Computed values

Formula, Symmetry, Theory, Result, experimental value
W2MoN5, P63/mmc, r²SCAN, density 8.53 g/cm³; cohesive energy 5.94 eV/atom; states at Fermi level 0.33 per eV per atom, -
Sr3MgGeP4, Pnna, r²SCAN, density 3.35 g/cm³; energy above competing phases 92 meV/atom; cohesive energy 3.71 eV/atom, -
Pd5As3, No. 62, r2SCAN+rVV10, density 9.82 g/cm³; energy above competing phases 66 meV/atom; cohesive energy 4.24 eV/atom; states at Fermi level 0.47 per eV per atom, -
Mn2WO7, No. 14, r2SCAN+U+rVV10, density 6.70 g/cm³; energy above competing phases 47 meV/atom, -
NiB3, No. 62, r²SCAN, density 4.93 g/cm³; energy above competing phases 328 meV/atom; cohesive energy 5.60 eV/atom; states at Fermi level 0.19 per eV per atom, -
CrBi3As, No. 2, r2SCAN+rVV10, density 8.82 g/cm³; energy above competing phases 80 meV/atom; cohesive energy 2.97 eV/atom; states at Fermi level 0.28 per eV per atom, -
Si6B7P7H36, No. 5, r²SCAN, density 0.30 g/cm³; energy above competing phases 34 meV/atom; cohesive energy 3.30 eV/atom, -
Fe5N, No. 187, r²SCAN, density 7.32 g/cm³; energy above competing phases 203 meV/atom; cohesive energy 4.56 eV/atom; states at Fermi level 0.86 per eV per atom, -
LiAgVO4, No. 74, r²SCAN, density 4.74 g/cm³; energy above competing phases 81 meV/atom; cohesive energy 4.72 eV/atom, -
K5Ti2F13, No. 8, r²SCAN, density 2.62 g/cm³; energy above competing phases 40 meV/atom; cohesive energy 4.69 eV/atom, -
TlAuHfO5, No. 1, r²SCAN, density 9.71 g/cm³; cohesive energy 4.95 eV/atom, -
Mg2(CH2O2N)(BO3), Ama2, r2SCAN+rVV10, density 1.77 g/cm³; energy above competing phases 78 meV/atom; cohesive energy 5.37 eV/atom, -
Sr2Cu2IrO5, No. 64, r²SCAN, density 7.39 g/cm³; energy above competing phases 64 meV/atom; cohesive energy 4.92 eV/atom; states at Fermi level 0.21 per eV per atom, -
CrWN2, P-3m1, r²SCAN, density 11.61 g/cm³; energy above competing phases 141 meV/atom; cohesive energy 5.79 eV/atom; states at Fermi level 0.28 per eV per atom, -
LaThMo2O7, No. 74, r2SCAN+U, density 7.45 g/cm³; energy above competing phases 61 meV/atom, -
ZnSn2SiO5, No. 2, r2SCAN+rVV10, density 4.89 g/cm³; energy above competing phases 121 meV/atom; cohesive energy 5.00 eV/atom, -
BaAl2O4, No. 148, r²SCAN, density 4.40 g/cm³; cohesive energy 6.19 eV/atom, BaAl2O4 (P63): density 3.99 g/cm³
Ni5B3, P4/mmm, r²SCAN, density 7.49 g/cm³; energy above competing phases 146 meV/atom; cohesive energy 5.37 eV/atom; states at Fermi level 0.37 per eV per atom, -
FeTiAsSe2, No. 12, r2SCAN+rVV10, density 5.97 g/cm³; energy above competing phases 141 meV/atom; cohesive energy 4.36 eV/atom; states at Fermi level 0.38 per eV per atom, -
Sr2AlS3, Cm, r²SCAN, density 3.05 g/cm³; energy above competing phases 123 meV/atom; cohesive energy 4.58 eV/atom, -
MgGa2O2, No. 11, r²SCAN, density 4.88 g/cm³; energy above competing phases 69 meV/atom; cohesive energy 4.45 eV/atom; states at Fermi level 0.06 per eV per atom, -
Mn3CoGe4, R3, r²SCAN, density 7.90 g/cm³; energy above competing phases 131 meV/atom; cohesive energy 3.78 eV/atom; states at Fermi level 0.43 per eV per atom, -
TaO2(NO3), No. 15, r2SCAN+rVV10, density 5.40 g/cm³; energy above competing phases 22 meV/atom; cohesive energy 5.56 eV/atom, -
PtAu2CrO6, No. 74, r2SCAN+U, density 10.51 g/cm³; energy above competing phases 46 meV/atom; states at Fermi level 0.19 per eV per atom, -